Computed values

## TlInTiF₆ (Cm), Cl substituting for F (ClF) (site 3 of 4), substitution level 1/24
HSE06 hybrid DFT results
calculated largest energy gap near the Fermi level: 3.646 eV
calculated E_LUMO − E_HOMO: 3.646 eV

## BaAgAuS₂ (C2/m), neutral Ag vacancy (VAg), periodic cell with 30 atoms
HSE06 hybrid DFT results
calculated largest energy gap near the Fermi level: 1.815 eV
calculated E_LUMO − E_HOMO: 0.000 eV

## Y4S3O4 (Amm2)
DD-r2SCANH results
calculated largest energy gap near the Fermi level: 3.575 eV
calculated E_LUMO − E_HOMO: 3.575 eV

## GaAl₆P₄As₃ (Imm2), Ge substituting for P (GeP) (site 2 of 2), substitution level 1/8
HSE06 hybrid DFT results
calculated largest energy gap near the Fermi level: 1.339 eV
calculated E_LUMO − E_HOMO: 0.000 eV

## Cd₆SeTe₅ (P3m1), neutral Cd vacancy (VCd) (site 2 of 6), periodic cell with 36 atoms
HSE06 hybrid DFT results
remark: doubtful: the moment doesn't fit the electron count, so bands are partly filled on this k-mesh
calculated largest energy gap near the Fermi level: 0.824 eV
calculated E_LUMO − E_HOMO: 0.000 eV
net spin magnetisation per cell: 0.502 μB
maximum local spin moment: 0.103 μB

## K3Ta2BiO9 (P-3m1), W substituting for Ta, 1 in 4
HSE06 hybrid DFT results
calculated largest energy gap near the Fermi level: 0.755 eV
calculated E_LUMO − E_HOMO: 0.640 eV
net spin magnetisation per cell: 1 μB
maximum local spin moment: 0.257 μB

## orthorhombic MgSiN2 (Pna21), Sr substituting for Mg, 1 in 8
LMBJ results
calculated largest energy gap near the Fermi level: 5.067 eV
calculated E_LUMO − E_HOMO: 5.067 eV
expt.: undoped MgSiN2 (Pna21): band gap = 5.6 eV (X-ray emission and absorption)

## AlPSSe₃ (P1), Br substituting for S (BrS), substitution level 1/8
r2SCAN meta-GGA results
calculated largest energy gap near the Fermi level: 0.734 eV
calculated E_LUMO − E_HOMO: 0.734 eV